compound; space group; case; method; remark; result
GaN; -; substitutional Fe on the Ga site next to a N vacancy, net spin moment: 4 μB for charge 0, 3 μB for charge -1; HSE06; -; "configuration coordinate displacement ΔQ for the 0/-1 transition 3.38 amu^½ Å; largest single-atom relaxation between charge states 0 and -1 0.36 Å"
a shorted capacitor of polar (Pca21) Hf0.5Zr0.5O2 (001) between Ti-ended TiN(111) electrodes; -; 8 cation planes thick, ordered alloy, rock-salt TiN strained to fit the film, single domain, polarization counted from cubic fluorite, with Si in place of all the outermost cations at its top interface, polarized toward the top interface; TASK on r²SCAN+rVV10 geometries; "not checked against measurements; an interface reacted; the reference film became distorted at an interface"; electron barrier shift ΔΦe at the upper interface (nonstoichiometric minus stoichiometric) 0.04 eV
amorphous oxide of In and Ga in the atomic ratio 2:1; -; O atom (bonded to 2 In and 1 Ga at 1.87 to 2.07 Å), melt-quench model no. 8, without defects; HSE06 on r²SCAN geometries; "such values missed their lab check; a learned potential made the glass"; oxygen-17 quadrupolar coupling C_Q 4.22 MHz
amorphous-phase Ga2O3; -; "Ga atom (bonded to 5 O; 3.72 Å from the defect) at an O vacancy with one H 2.3 Å away (charge -1; as H on metal; the missing O was bonded to 3 Ga; the metals nearest to the vacant site are Ga at 1.0 Å, Ga at 1.7 Å, Ga at 3.0 Å, Ga at 3.5 Å and Ga at 3.6 Å)"; HSE06 on r²SCAN geometries; "such values missed their lab check; a learned potential made the glass; metals trap two of the electrons; includes a lasting rearrangement of the glass; the sign means little, as η is near 1"; ⁷¹Ga quadrupole coupling C_Q (eQV_zz/h) -15.1 MHz
clean amorphous HfO2 after replacing O with 2 Cl at 2.5 nm⁻²; -; recoil ejection of HfCl4 from the surface, outward normal recoil on the HfCl4 moiety as a whole, bridging ligands shared with neighbours included, surface coordination 2 Hf-O/4 Cl-Hf, Hf 2.38 Å down from the highest atom, 1.19 nm² surface cell, 0 K; HSE06 on r²SCAN geometries; "not checked against measurements; a learned potential made the glass"; E_removal (neutral HfCl4 to infinite separation, unrelaxed) 13.97 eV
the aqueous cleavage of the Si-O bond of SiF3-OSiH3 (a cluster model of SiO2) by H3PO4; -; 2 further explicit waters, etchant at 1 mol/L, associative path; ωB97M-V/C-PCM//B3LYP-D4; "this method missed its lab check; in ωB97M-V/SMD it lies below a neighboring minimum, so is no barrier from that side"; "Gibbs free energy change at 25 °C from the separated reactants to transition state 1 (Si-O bond-forming step) 22.9 kJ/mol; ΔG(separated reactants → H-transfer TS3) at 25 °C 21.9 kJ/mol"
Si₂Ge-back-bonded Ge dangling bond near the interface of SiO2 with strain-free Si0.5Ge0.5(001); -; 1.4 Å into the Si0.5Ge0.5 from interface 1, total charge 0, reaction: Ge• + HF → Ge-F + H; HISS; "one path at one site in one model; the released atom ends up bonded, not free; not checked against measurements"; "initial-state energy relative to the isolated neutral dangling bond and gas-phase HF -0.12 eV; energy at the top of the minimum-energy path relative to the unreacted neutral dangling bond and isolated HF 1.88 eV; energy of the final state with respect to the neutral dangling bond plus free HF 0.51 eV"
MoSi2; -; (3 3 -2) face, vicinal to (110), C11b, unreconstructed, stoichiometric, second most stable PBEsol step edge at the centre of the chemical-potential window, least coordinated atom Si, CN 5; PBEsol; not checked against measurements; surface formation energy 2.62 J m-2
reaction Ta(NH3)Cp(CO)3* → TaCp(CO)3* + NH3* on N-terminated ε-TaN(10-11); -; -; rev-vdW-DF2; -; "length of the breaking Ta-N bond in the transition state 3.06 Å; transition-state imaginary-mode wavenumber with immobile slab atoms, sign dropped 128 cm^-1; Bader charge on the adsorbate in the transition state (net) -3.07 e; ΔE_ZPE‡ for the forward reaction -0.03 eV"
atomic H adsorbed on Al-terminated γ-TiAl(110) precovered with 21.2 F per nm²; -; 1.37 nm² surface supercell; rev-vdW-DF2; "this method missed its lab check on clean surfaces; the surface itself rearranges; the layer rearranges into a lower form than its reference; an adsorbed state may be short-lived; may include a further rebuilding of the surface; the layer is metastable"; "formation energy relative to H2(g) -0.21 eV; weakening of adsorption relative to the clean surface (positive if weaker) 0.36 eV"
MoN; Pnma; B in an interstitial position, B kicks out one N and occupies its site, B2H6 and H2 partial pressures of 1 bar each, neglecting compound formation; r²SCAN+rVV10 on rescaled r²SCAN geometries; "not checked against measurements; the defect's cell may have distorted, which slightly raises its energy"; "log10 of the boron solubility (atoms per host atom) at 100 °C -40.3; log10 of the boron solubility (atoms per host atom) at 400 °C -20.0; log10 of the boron solubility (atoms per host atom) at 800 °C -10.5"
gaseous WOF4(AsH3); -; name: (arsine)tetrafluorooxotungsten; binary-encounter-Bethe (BEB) theory on G0W0 levels//ωB97X-D3(BJ); not checked against measurements; "total cross section for ionization by electron impact at 12 eV 0.0606 Å²; total cross section for ionization by electron impact at 15 eV 0.611 Å²; total cross section for ionization by electron impact at 20 eV 3.38 Å²; total cross section for ionization by electron impact at 30 eV 8.16 Å²; total cross section for ionization by electron impact at 50 eV 12.7 Å²; total cross section for ionization by electron impact at 70 eV 14.3 Å²"
Ir(CH3C(O)CHC(CH2)O)(C2H4)2/Ir(100); -; -; rev-vdW-DF2; a bond is so stretched that an adsorbate may be little more than its pieces; "C–H bond length in the adsorbate 1.21 Å; length of the longest C-O bond within the adsorbed species 1.26 Å"
ZnSe; -; Se-on-Zn antisite, net spin moment: 0 μB for charge 0, 1 μB for charge -1; r²SCAN + one-dimensional multiphonon theory with HSE06 coupling; "a lower electronic state was found; one vibration describes it poorly; from an extrapolated curve; other routes probably dominate; such values missed their lab check badly, and real capture can be far faster"; direct nonradiative multiphonon hole capture cross section at room temperature, initial charge state -1 2e-16 cm²
the reaction Ni(cyclo[CCHCHCHCH])(NO)* → Ni(NO)* + cyclo[CCHCHCHCH]* on Al-terminated Ni2Al3(10-11); -; -; rev-vdW-DF2; "the surface itself rearranges; a lower path, on which other bonds change too, may exist; DFT didn't follow the whole path"; "length of the breaking Ni-C bond in the transition state 2.83 Å; transition-state imaginary-mode wavenumber with immobile slab atoms, sign dropped 89 cm^-1; Bader charge on the adsorbate in the transition state (net) -3.93 e; ΔE_ZPE‡ for the forward reaction -0.05 eV"
amorphous oxide of Ga and Zn in the atomic ratio 2:1; -; "O atom (bonded to 2 Ga and 1 Zn; 2.61 Å from the defect) at an O vacancy holding one H (charge -1; as H on metal; the missing O was bonded to 3 Ga; nearest metals Ga at 1.6 Å, Ga at 1.7 Å, Ga at 2.2 Å, Zn at 3.3 Å and Ga at 3.5 Å)"; HSE06 on r²SCAN geometries; "such values missed their lab check; a learned potential made the glass; metals trap two of the electrons"; oxygen-17 quadrupolar coupling C_Q 5.79 MHz